Simulation summary

Cu8Au4In in Pmm2, #25
functional: r²SCAN
mean ε2 over 800–2500 nm (interband only, no Drude term): 37

Sr8As2P3 in Cmmm, #65
functional: r²SCAN+rVV10
EFG V_zz (As): -3.93 ×10²¹ V/m²
quadrupole asymmetry parameter for arsenic: 0.57
magnitude of the As quadrupole coupling constant: 29.6 MHz
position of the highest-frequency peak in the arsenic NQR spectrum: 15.6 MHz

Sc6SnAs3P2 in C2/m, #12
functional: r²SCAN
Re ε_r at 633 nm wavelength: 8.1
ε_2 at 633 nm: 13

Y3PoI7 in P3m1, #156
functional: r²SCAN+rVV10
ΔH_f: -1.6 eV per atom

Ca2MgAsP in Cmc21, #36
functional: r²SCAN
energy spacing of the two uppermost valence bands: 0.03 eV

KLaZrO4 in P-421m, #113
functional: r²SCAN shifted to the HSE06 gap
refractive index at 589 nm (E ⊥ c): 1.91
refractive index n in the crystallographic c direction at λ = 589 nm: 1.98

NbRuIrPt in Pmmm, #47
functional: r²SCAN
interband ε_2 at 3 eV: 34
interband ε_2 at 5 eV: 9.6

CuVO(SeO3)2 in P21/c, #14
functional: r²SCAN+rVV10
pressure derivative of the band gap: 6.6 meV/GPa
theoretical V(dE_g/dV): -0.23 eV
theoretical logarithmic volume derivative of the minimum direct bandgap: -0.25 eV
fractional change in magnetic moment per fractional change in volume: 0.15
bulk modulus (K): 35.2 GPa

Mg3Pd12Bi in P4/mmm
functional: r²SCAN
Pd-4d N(E_F) per eV per Pd atom: 0.76
Bi-6s N(E_F) per eV per Bi atom: 0.019
Bi-6p N(E_F) per eV per Bi atom: 0.25

Ra2CeNbO6 in C2/m, #12
functional: r²SCAN+U shifted to the HSE06 gap
theoretical absorption edge offset above E_g: 2.71 eV
photon energy hν at the 10 per micron onset of direct absorption: 5.83 eV
direct contribution to the absorption coefficient at 589 nm: 0.17 per μm
maximum theoretical PV efficiency for a 0.5-micrometer-thick absorber (direct absorption only): 3.6 %

Li2BaGeS4 in I-42m, #121
functional: HSE06
theoretical bandgap: 3.2 eV
experiment: band gap = 3.66 eV (tetragonal)

Rb2HgTiS4 in Fddd
functional: r²SCAN+rVV10
EFG V_zz (Rb): 3.84 ×10²¹ V/m²
quadrupole asymmetry parameter for rubidium: 0.70
magnitude of the Rb quadrupole coupling constant: 12.4 MHz
position of the highest-frequency peak in the rubidium NQR spectrum: 6.68 MHz
EFG V_zz (Ti): 1.39 ×10²¹ V/m²
quadrupole asymmetry parameter for titanium: 0.47

Sr3V2O6 in P-1, #2
functional: r²SCAN+U
Curie–Weiss temperature: -1.7 K

CoNi in P-3m1, #164
functional: r²SCAN
fractional change in magnetic moment per fractional change in volume: 0.59
bulk modulus (K): 217 GPa

Zr5TaN6 in C2/m, #12
functional: r²SCAN
C44: 190 GPa
C55: 190 GPa
C66: 150 GPa
C15: -56.4 GPa
C25: 52.3 GPa
C35: 2.5 GPa

Ca2MgRh4Ge3 in P-4m2, #115
functional: r²SCAN
plasma frequency: 3.87 eV
root-mean-square Fermi velocity: 5.34 ×10⁵ m/s
ρ·λ: 18.1 ×10⁻¹⁶ Ω m²
ω_p,min: 3.75 eV
largest principal value of ω_p: 3.93 eV
resistivity–mean free path product along the best axis: 17.0 ×10⁻¹⁶ Ω m²